Calculations on Ag6MgF12 (space group R-3, rhombohedral) with DFT-r2SCAN yield an occupation n_4d per Ag atom of 9.5, a normalized first moment of the occupied Ag 4d projected density of states about EF of -2.30 eV, an occupation n_2p per F atom of 5.7 and a normalized first moment of the occupied F 2p projected density of states about EF of -3.94 eV. Calculations on NaNbOBr4 (space group C2, monoclinic) with r²SCAN+rVV10 yield an occupation n_4d per Nb atom of 2.9, a centre of gravity of the occupied Nb 4d states with respect to the top of the valence band of -3.24 eV, an occupation n_2p per O atom of 4.7, a centre of gravity of the occupied O 2p states with respect to the top of the valence band of -3.46 eV, an occupation n_4p per Br atom of 5.3 and a centre of gravity of the occupied Br 4p states with respect to the top of the valence band of -1.45 eV. Calculations on Ni3Al2 (space group Fdd2, orthorhombic) with DFT-r2SCAN yield an unscreened Drude plasma frequency ħω_p of 3.67 eV, a smallest principal value of unscreened ħω_p of 2.68 eV, a lowest volume plasmon energy Ep of 18.29 eV, a negative of the ratio of the real to the imaginary part of the permittivity at 633 nm of 0.07, a solar absorptance at zero transmittance of 43 % and a visible light transmittance of a 10 nm film of 29 %. Calculations on Pt3IrTe8 (space group C2/m, monoclinic) with r²SCAN+rVV10 yield an interband contribution to ε2 at 0.5 eV of 23, an interband contribution to ε2 at 0.75 eV of 28, an interband contribution to ε2 at 1 eV of 36, an interband contribution to ε2 at 1.25 eV of 31, an interband contribution to ε2 at 1.5 eV of 29 and an interband contribution to ε2 at 2 eV of 25. With DFT-r2SCAN, we obtain for VRuRhGe (space group I-4m2) an average atomic basin volume of vanadium from Bader analysis of 9.3 Å³, an average atomic basin volume of ruthenium from Bader analysis of 16.0 Å³, an average atomic basin volume of rhodium from Bader analysis of 15.8 Å³ and an average atomic basin volume of germanium from Bader analysis of 13.2 Å³. With DFT-r2SCAN, we obtain for SrLa2Ge6 (space group P6/mmm, hexagonal) a bare plasma frequency ωpl of 4.60 eV, a root-mean-square Fermi velocity of 6.25 ×10⁵ m/s, a ρ0 × λ of 15.1 ×10⁻¹⁶ Ω m², a plasma frequency along the direction where it is lowest of 4.03 eV, a maximum Drude plasma frequency of 4.86 eV and a ρ × λ (best axis) of 14.0 ×10⁻¹⁶ Ω m². Calculations on Y3Pt4Sn4 (space group Immm, orthorhombic) with DFT-r2SCAN yield a worst-axis ρ0λ of 50.3 ×10⁻¹⁶ Ω m². Calculations on Pt2SbTe3 (space group P-3m1, trigonal) with r²SCAN+rVV10 yield a Pt–Te nearest-neighbor distance of 2.67 Å and a Pt–Sb nearest-neighbor distance of 2.73 Å. Calculations on PuPtH6 (space group R-3m, rhombohedral) with DFT-r2SCAN yield an interband contribution to ε2 at 0.5 eV of 26, an interband contribution to ε2 at 0.75 eV of 23, an interband contribution to ε2 at 1 eV of 13, an interband contribution to ε2 at 1.25 eV of 8.7, an interband contribution to ε2 at 1.5 eV of 4.8 and an interband contribution to ε2 at 2 eV of 2.7. With r²SCAN+U, we obtain for CaCr2O4 (space group Fd-3m) a saturation magnetic polarisation Js of 0.85 T. Calculations on (NH4)2CuCl4·2H2O (space group P42/mnm) with r²SCAN+rVV10 yield an effective density of states for holes at room temperature of 2.8e+20 cm^-3, a separation of the two highest valence bands in the VBM spin channel of 0.00 eV and a magnitude of the VBM offset between spin channels of 0.06 eV. With r²SCAN+rVV10, we obtain for Y4BiAsTe2 (space group P2/m, monoclinic) a C46 of 21.4 GPa.